Q: What does MACE-MPA-0+D3(BJ) (machine-learned potential) give for CuAgIn2S3Te [Cm]?
A: The frequency of the lowest Γ-point optical mode (negative values denote imaginary frequencies) is 39.32 cm^-1.

Task: estimate the HISS result for Pt6Ag2Zn [Fmmm, #69] ((001) biaxial strain, ε = +3.6%).
Answer: cell volume per atom 15.7 Å³ per atom

Q: What does r2SCAN+rVV10 give for ordered NiBr0.5Cl1.5 [P-1, #2] (P-1 ordered phase, 43% dissimilar pairs)?
A: The E − E(P1 order, 50% unlike pairs) is 2.147 meV per atom.

Q: What does rMS-RPBEl give for ScMnPt4 [F-43m, #216]?
A: The magnetization M is 0.77 μ_B/atom.